the gas-phase ion-pair formation e⁻ + Ta(NtBu)(NMe2)3 → Ta(NtBu)(NMe2)2⁻ + NMe2⁺ (rearranged) + e⁻ by r2SCAN-D4//ωB97X-D3(BJ) (remark: not checked against measurements) → thermochemical threshold energy at 0 K 9.31 eV